Relaxed structures from a DFT study of GaMe3 adsorbed on GaN(10-10), with one OH on each top Ga and one H on each top N

They can include metastable forms and reference structures, such as a clean host or a free molecule. Learned potentials proposed many of the starting structures, and made any amorphous part.

A slab (C3Ga49H33N48O12), relaxed in r2SCAN+rVV10 with the first 66 atoms held:
145
Lattice="10.8451 0 0 -4.9375 9.0948 0 0 0 35" pbc="T T F"
H 3.904 1.335 5
H 6.695 2.85 5.001
H -1.358 4.366 5.001
H 1.434 5.881 5.001
H 4.227 7.397 5
H -3.826 8.913 5
O 1.875 0.175 5.474
O 4.667 1.692 5.474
O 7.458 3.207 5.474
O -0.595 4.723 5.474
O 2.197 6.238 5.474
O 4.99 7.754 5.474
H 8.355 1.286 6.27
H 0.302 2.801 6.27
H 3.094 4.317 6.27
H 5.886 5.833 6.27
H -2.167 7.349 6.27
H 0.626 8.865 6.27
Ga 1.416 0.73 7.147
Ga 4.208 2.245 7.147
Ga 7 3.761 7.147
Ga -1.053 5.277 7.147
Ga 1.739 6.793 7.147
Ga 4.531 8.308 7.147
N 8.535 0.926 7.213
N 0.482 2.442 7.213
N 3.275 3.957 7.213
N 6.067 5.473 7.213
N -1.986 6.989 7.213
N 0.806 8.505 7.213
Ga 6.812 0.773 8.089
N 3.098 0.956 8.089
Ga -1.241 2.288 8.089
N 5.89 2.471 8.09
Ga 1.551 3.804 8.089
N -2.163 3.987 8.09
Ga 4.343 5.32 8.089
N 0.629 5.503 8.089
Ga -3.71 6.836 8.089
N 3.421 7.019 8.089
Ga -0.918 8.352 8.089
N -4.632 8.535 8.089
Ga 0.002 0.001 9.917
N 7.124 0.199 9.915
Ga 2.794 1.516 9.917
N -0.929 1.715 9.915
Ga 5.586 3.032 9.918
N 1.863 3.231 9.915
Ga -2.467 4.548 9.918
N 4.656 4.747 9.915
Ga 0.325 6.064 9.917
N -3.397 6.262 9.915
Ga 3.117 7.58 9.917
N -0.605 7.778 9.915
Ga 5.424 0.001 10.837
N 1.702 0.199 10.839
Ga 8.216 1.518 10.838
N 4.494 1.715 10.839
Ga 0.163 3.033 10.837
N 7.285 3.231 10.84
Ga 2.955 4.549 10.837
N -0.767 4.746 10.839
Ga 5.747 6.064 10.838
N 2.025 6.262 10.839
Ga -2.306 7.58 10.837
N 4.817 7.778 10.839
Ga 1.395 0.757 12.673
N 8.526 0.958 12.667
Ga 4.189 2.276 12.669
N 0.463 2.469 12.666
Ga 6.983 3.792 12.674
N 3.258 3.986 12.661
Ga -1.074 5.306 12.673
N 6.058 5.508 12.675
Ga 1.72 6.823 12.668
N -2.008 7.016 12.674
Ga 4.517 8.338 12.672
N 0.794 8.536 12.662
Ga 6.824 0.761 13.579
N 3.097 0.955 13.589
Ga -1.234 2.276 13.595
N 5.891 2.47 13.588
Ga 1.557 3.788 13.58
N -2.165 3.993 13.607
Ga 4.348 5.306 13.578
N 0.629 5.502 13.588
Ga -3.7 6.82 13.614
N 3.421 7.02 13.586
Ga -0.908 8.34 13.574
N -4.63 8.532 13.605
Ga -0.008 0.017 15.431
N 7.136 0.2 15.402
Ga 2.785 1.535 15.414
N -0.929 1.714 15.423
Ga 5.578 3.051 15.412
N 1.86 3.225 15.399
Ga -2.472 4.558 15.44
N 4.65 4.741 15.391
Ga 0.322 6.077 15.412
Ga 3.11 7.592 15.411
N -0.594 7.78 15.393
N -3.393 6.264 15.476
N 1.721 0.173 16.3
N 4.513 1.685 16.285
N 7.298 3.196 16.297
Ga 2.969 4.507 16.347
N -0.741 4.717 16.299
N 2.047 6.227 16.283
N 4.828 7.748 16.296
Ga 0.514 9.079 16.321
Ga 8.231 1.485 16.365
Ga 0.186 2.998 16.361
Ga 5.728 6.025 16.37
Ga -2.268 7.578 16.352
H 1.521 0.529 17.242
H 4.307 2.03 17.229
H 7.081 3.528 17.243
H 1.852 6.568 17.23
H 4.612 8.096 17.237
H -0.909 5.046 17.255
O 8.396 0.757 18.022
O 0.426 2.305 18.02
O 3.154 3.794 18.008
O 5.749 5.188 17.985
O -1.683 7.105 18.042
O 0.721 8.351 17.985
H -0.821 7.547 18.228
H 3.911 4.215 18.443
H 1.143 2.753 18.49
H 1.376 8.805 18.53
H 9.063 1.201 18.561
H 6.345 7.93 18.604
H 6.199 5.657 18.697
H 8.322 4.379 18.817
C 6.601 7.767 19.657
C -2.541 4.755 19.845
Ga -2.537 6.748 19.896
H 5.725 7.316 20.132
H -4.117 8.761 20.095
H 7.436 4.302 20.331
H -1.648 4.37 20.343
H -1.074 8.684 20.774
H -0.183 7.159 20.872
C -1.164 7.621 21.008
H -1.415 7.54 22.068

A slab (C3Ga49H33N48O12), relaxed in r2SCAN+rVV10 with the first 66 atoms held:
145
Lattice="10.8451 0 0 -4.9375 9.0948 0 0 0 35" pbc="T T F"
H 3.904 1.335 5
H 6.695 2.85 5.001
H -1.358 4.366 5.001
H 1.434 5.881 5.001
H 4.227 7.397 5
H -3.826 8.913 5
O 1.875 0.175 5.474
O 4.667 1.692 5.474
O 7.458 3.207 5.474
O -0.595 4.723 5.474
O 2.197 6.238 5.474
O 4.99 7.754 5.474
H 8.355 1.286 6.27
H 0.302 2.801 6.27
H 3.094 4.317 6.27
H 5.886 5.833 6.27
H -2.167 7.349 6.27
H 0.626 8.865 6.27
Ga 1.416 0.73 7.147
Ga 4.208 2.245 7.147
Ga 7 3.761 7.147
Ga -1.053 5.277 7.147
Ga 1.739 6.793 7.147
Ga 4.531 8.308 7.147
N 8.535 0.926 7.213
N 0.482 2.442 7.213
N 3.275 3.957 7.213
N 6.067 5.473 7.213
N -1.986 6.989 7.213
N 0.806 8.505 7.213
Ga 6.812 0.773 8.089
N 3.098 0.956 8.089
Ga -1.241 2.288 8.089
N 5.89 2.471 8.09
Ga 1.551 3.804 8.089
N -2.163 3.987 8.09
Ga 4.343 5.32 8.089
N 0.629 5.503 8.089
Ga -3.71 6.836 8.089
N 3.421 7.019 8.089
Ga -0.918 8.352 8.089
N -4.632 8.535 8.089
Ga 0.002 0.001 9.917
N 7.124 0.199 9.915
Ga 2.794 1.516 9.917
N -0.929 1.715 9.915
Ga 5.586 3.032 9.918
N 1.863 3.231 9.915
Ga -2.467 4.548 9.918
N 4.656 4.747 9.915
Ga 0.325 6.064 9.917
N -3.397 6.262 9.915
Ga 3.117 7.58 9.917
N -0.605 7.778 9.915
Ga 5.424 0.001 10.837
N 1.702 0.199 10.839
Ga 8.216 1.518 10.838
N 4.494 1.715 10.839
Ga 0.163 3.033 10.837
N 7.285 3.231 10.84
Ga 2.955 4.549 10.837
N -0.767 4.746 10.839
Ga 5.747 6.064 10.838
N 2.025 6.262 10.839
Ga -2.306 7.58 10.837
N 4.817 7.778 10.839
Ga 1.395 0.757 12.673
N 8.526 0.958 12.667
Ga 4.189 2.276 12.669
N 0.463 2.469 12.666
Ga 6.983 3.792 12.674
N 3.258 3.986 12.661
Ga -1.074 5.305 12.673
N 6.058 5.508 12.675
Ga 1.72 6.823 12.668
N -2.008 7.016 12.674
Ga 4.517 8.338 12.672
N 0.794 8.536 12.662
Ga 6.824 0.761 13.579
N 3.097 0.955 13.589
Ga -1.234 2.276 13.596
N 5.891 2.47 13.588
Ga 1.557 3.788 13.58
N -2.165 3.993 13.607
Ga 4.348 5.306 13.577
N 0.629 5.502 13.588
Ga -3.7 6.819 13.615
N 3.421 7.02 13.586
Ga -0.908 8.34 13.574
N -4.63 8.532 13.605
Ga -0.008 0.016 15.431
N 7.136 0.199 15.402
Ga 2.785 1.534 15.413
N -0.929 1.713 15.423
Ga 5.578 3.051 15.412
N 1.861 3.225 15.399
Ga -2.472 4.558 15.44
N 4.65 4.741 15.391
Ga 0.322 6.077 15.412
Ga 3.11 7.592 15.412
N -0.594 7.78 15.393
N -3.393 6.264 15.477
N 1.721 0.172 16.3
N 4.513 1.685 16.285
N 7.298 3.196 16.297
Ga 2.969 4.507 16.347
N -0.741 4.717 16.299
N 2.047 6.226 16.283
N 4.828 7.747 16.296
Ga 0.513 9.078 16.321
Ga 8.231 1.485 16.365
Ga 0.186 2.998 16.361
Ga 5.727 6.024 16.371
Ga -2.267 7.577 16.353
H 1.521 0.528 17.242
H 4.307 2.029 17.229
H 7.08 3.527 17.243
H 1.852 6.568 17.229
H 4.613 8.096 17.238
H -0.907 5.046 17.255
O 8.395 0.755 18.021
O 0.428 2.304 18.02
O 3.152 3.794 18.008
O 5.745 5.183 17.983
O -1.681 7.104 18.042
O 0.722 8.353 17.985
H -0.82 7.547 18.229
H 3.911 4.213 18.441
H 1.146 2.753 18.488
H 1.38 8.806 18.527
H 9.061 1.199 18.563
H 6.355 7.931 18.585
H 6.191 5.653 18.698
H 8.315 4.376 18.808
C 6.596 7.763 19.641
C -2.545 4.75 19.837
Ga -2.544 6.743 19.89
H 5.713 7.311 20.102
H -4.127 8.755 20.085
H 7.435 4.294 20.325
H -1.649 4.366 20.33
H -1.09 8.679 20.782
H -0.196 7.155 20.878
C -1.178 7.614 21.012
H -1.434 7.529 22.071

A slab (C3Ga49H33N48O12), relaxed in r2SCAN+rVV10 with the first 66 atoms held:
145
Lattice="10.8451 0 0 -4.9375 9.0948 0 0 0 35" pbc="T T F"
H 3.904 1.335 5
H 6.695 2.85 5.001
H -1.358 4.366 5.001
H 1.434 5.881 5.001
H 4.227 7.397 5
H -3.826 8.913 5
O 1.875 0.175 5.474
O 4.667 1.692 5.474
O 7.458 3.207 5.474
O -0.595 4.723 5.474
O 2.197 6.238 5.474
O 4.99 7.754 5.474
H 8.355 1.286 6.27
H 0.302 2.801 6.27
H 3.094 4.317 6.27
H 5.886 5.833 6.27
H -2.167 7.349 6.27
H 0.626 8.865 6.27
Ga 1.416 0.73 7.147
Ga 4.208 2.245 7.147
Ga 7 3.761 7.147
Ga -1.053 5.277 7.147
Ga 1.739 6.793 7.147
Ga 4.531 8.308 7.147
N 8.535 0.926 7.213
N 0.482 2.442 7.213
N 3.275 3.957 7.213
N 6.067 5.473 7.213
N -1.986 6.989 7.213
N 0.806 8.505 7.213
Ga 6.812 0.773 8.089
N 3.098 0.956 8.089
Ga -1.241 2.288 8.089
N 5.89 2.471 8.09
Ga 1.551 3.804 8.089
N -2.163 3.987 8.09
Ga 4.343 5.32 8.089
N 0.629 5.503 8.089
Ga -3.71 6.836 8.089
N 3.421 7.019 8.089
Ga -0.918 8.352 8.089
N -4.632 8.535 8.089
Ga 0.002 0.001 9.917
N 7.124 0.199 9.915
Ga 2.794 1.516 9.917
N -0.929 1.715 9.915
Ga 5.586 3.032 9.918
N 1.863 3.231 9.915
Ga -2.467 4.548 9.918
N 4.656 4.747 9.915
Ga 0.325 6.064 9.917
N -3.397 6.262 9.915
Ga 3.117 7.58 9.917
N -0.605 7.778 9.915
Ga 5.424 0.001 10.837
N 1.702 0.199 10.839
Ga 8.216 1.518 10.838
N 4.494 1.715 10.839
Ga 0.163 3.033 10.837
N 7.285 3.231 10.84
Ga 2.955 4.549 10.837
N -0.767 4.746 10.839
Ga 5.747 6.064 10.838
N 2.025 6.262 10.839
Ga -2.306 7.58 10.837
N 4.817 7.778 10.839
Ga 1.395 0.757 12.673
N 8.526 0.958 12.667
Ga 4.189 2.276 12.669
N 0.463 2.469 12.666
Ga 6.983 3.792 12.674
N 3.258 3.986 12.661
Ga -1.074 5.306 12.673
N 6.058 5.508 12.675
Ga 1.72 6.823 12.668
N -2.008 7.016 12.674
Ga 4.516 8.338 12.672
N 0.794 8.536 12.662
Ga 6.824 0.761 13.579
N 3.097 0.956 13.589
Ga -1.234 2.276 13.596
N 5.891 2.47 13.588
Ga 1.557 3.789 13.58
N -2.165 3.993 13.607
Ga 4.347 5.306 13.577
N 0.629 5.502 13.588
Ga -3.7 6.82 13.615
N 3.421 7.02 13.586
Ga -0.908 8.34 13.574
N -4.63 8.532 13.605
Ga -0.008 0.017 15.431
N 7.135 0.2 15.402
Ga 2.785 1.535 15.413
N -0.929 1.713 15.423
Ga 5.578 3.051 15.412
N 1.86 3.226 15.399
Ga -2.472 4.558 15.44
N 4.65 4.741 15.391
Ga 0.322 6.077 15.412
Ga 3.11 7.592 15.411
N -0.594 7.78 15.393
N -3.393 6.264 15.477
N 1.721 0.173 16.299
N 4.513 1.685 16.285
N 7.298 3.196 16.297
Ga 2.969 4.508 16.347
N -0.741 4.717 16.3
N 2.047 6.227 16.283
N 4.828 7.748 16.296
Ga 0.513 9.079 16.321
Ga 8.231 1.485 16.365
Ga 0.186 2.998 16.361
Ga 5.727 6.024 16.371
Ga -2.268 7.578 16.353
H 1.521 0.529 17.242
H 4.307 2.03 17.229
H 7.08 3.527 17.243
H 1.852 6.568 17.23
H 4.613 8.096 17.237
H -0.908 5.046 17.255
O 8.395 0.755 18.022
O 0.428 2.305 18.02
O 3.152 3.795 18.008
O 5.747 5.184 17.984
O -1.683 7.106 18.043
O 0.721 8.352 17.985
H -0.821 7.547 18.228
H 3.912 4.214 18.441
H 1.146 2.754 18.488
H 1.378 8.806 18.529
H 9.062 1.198 18.562
H 6.352 7.939 18.578
H 6.191 5.654 18.699
H 8.306 4.383 18.829
C 6.589 7.773 19.635
C -2.547 4.767 19.855
Ga -2.548 6.759 19.893
H 5.706 7.318 20.092
H -4.141 8.766 20.077
H -1.647 4.388 20.345
H 7.437 4.315 20.354
H -1.102 8.708 20.77
H -0.202 7.188 20.882
C -1.187 7.645 21.009
H -1.445 7.569 22.068

A slab (C3Ga49H33N48O12), relaxed in r2SCAN+rVV10 with the first 66 atoms held:
145
Lattice="10.8451 0 0 -4.9375 9.0948 0 0 0 35" pbc="T T F"
H 3.904 1.335 5
H 6.695 2.85 5.001
H -1.358 4.366 5.001
H 1.434 5.881 5.001
H 4.227 7.397 5
H -3.826 8.913 5
O 1.875 0.175 5.474
O 4.667 1.692 5.474
O 7.458 3.207 5.474
O -0.595 4.723 5.474
O 2.197 6.238 5.474
O 4.99 7.754 5.474
H 8.355 1.286 6.27
H 0.302 2.801 6.27
H 3.094 4.317 6.27
H 5.886 5.833 6.27
H -2.167 7.349 6.27
H 0.626 8.865 6.27
Ga 1.416 0.73 7.147
Ga 4.208 2.245 7.147
Ga 7 3.761 7.147
Ga -1.053 5.277 7.147
Ga 1.739 6.793 7.147
Ga 4.531 8.308 7.147
N 8.535 0.926 7.213
N 0.482 2.442 7.213
N 3.275 3.957 7.213
N 6.067 5.473 7.213
N -1.986 6.989 7.213
N 0.806 8.505 7.213
Ga 6.812 0.773 8.089
N 3.098 0.956 8.089
Ga -1.241 2.288 8.089
N 5.89 2.471 8.09
Ga 1.551 3.804 8.089
N -2.163 3.987 8.09
Ga 4.343 5.32 8.089
N 0.629 5.503 8.089
Ga -3.71 6.836 8.089
N 3.421 7.019 8.089
Ga -0.918 8.352 8.089
N -4.632 8.535 8.089
Ga 0.002 0.001 9.917
N 7.124 0.199 9.915
Ga 2.794 1.516 9.917
N -0.929 1.715 9.915
Ga 5.586 3.032 9.918
N 1.863 3.231 9.915
Ga -2.467 4.548 9.918
N 4.656 4.747 9.915
Ga 0.325 6.064 9.917
N -3.397 6.262 9.915
Ga 3.117 7.58 9.917
N -0.605 7.778 9.915
Ga 5.424 0.001 10.837
N 1.702 0.199 10.839
Ga 8.216 1.518 10.838
N 4.494 1.715 10.839
Ga 0.163 3.033 10.837
N 7.285 3.231 10.84
Ga 2.955 4.549 10.837
N -0.767 4.746 10.839
Ga 5.747 6.064 10.838
N 2.025 6.262 10.839
Ga -2.306 7.58 10.837
N 4.817 7.778 10.839
Ga 1.399 0.761 12.673
N 8.519 0.954 12.661
Ga 4.187 2.274 12.673
N 0.474 2.477 12.675
Ga 6.981 3.791 12.669
N 3.253 3.985 12.674
Ga -1.068 5.307 12.672
N 6.055 5.504 12.663
Ga 1.718 6.82 12.673
N -1.996 7.021 12.666
Ga 4.512 8.339 12.669
N 0.786 8.532 12.666
Ga 6.818 0.757 13.58
N 3.096 0.961 13.607
Ga 9.609 2.274 13.577
N 5.89 2.471 13.588
Ga 1.561 3.788 13.614
N -2.163 3.988 13.587
Ga 4.353 5.309 13.575
N 0.631 5.5 13.605
Ga -3.697 6.824 13.579
N 3.421 7.019 13.589
Ga -0.91 8.339 13.595
N -4.631 8.534 13.588
Ga -0.006 0.02 15.412
N 7.121 0.194 15.399
Ga 2.789 1.526 15.44
N 9.911 1.71 15.391
Ga 5.583 3.045 15.412
Ga -2.474 4.56 15.412
N 4.667 4.749 15.393
Ga 0.315 6.08 15.431
N -3.386 6.263 15.402
Ga 3.108 7.598 15.414
N -0.605 7.776 15.423
N 1.868 3.232 15.477
N 1.714 0.164 16.297
Ga 8.23 1.476 16.347
N 4.52 1.685 16.299
N 7.308 3.195 16.283
N -0.756 4.716 16.297
Ga 5.774 6.047 16.321
N 2.044 6.236 16.3
N 4.836 7.748 16.284
Ga 0.143 2.993 16.371
Ga 2.993 4.546 16.353
Ga -2.291 7.548 16.365
Ga 0.509 9.061 16.361
H 1.496 0.496 17.243
H 7.113 3.536 17.23
H -0.971 5.064 17.238
H 1.845 6.592 17.242
H 4.631 8.093 17.229
H 4.353 2.014 17.255
O 8.414 0.764 18.009
O 0.163 2.152 17.983
O 3.577 4.074 18.043
O 5.981 5.321 17.986
O -2.126 6.819 18.022
O 0.751 8.368 18.02
H 4.439 4.516 18.229
H 9.173 1.183 18.441
H 6.638 5.775 18.529
H 1.468 8.817 18.489
H 0.769 4.907 18.591
H -1.459 7.262 18.562
H 0.609 2.622 18.698
H 2.733 1.346 18.815
C 1.008 4.732 19.646
C 2.715 1.723 19.843
Ga 2.716 3.715 19.893
H 0.125 4.274 20.101
H 1.125 5.721 20.097
H 1.849 1.268 20.331
H 3.61 1.34 20.34
H 4.169 5.655 20.778
H 5.065 4.132 20.876
C 4.082 4.591 21.01
H 3.828 4.508 22.069
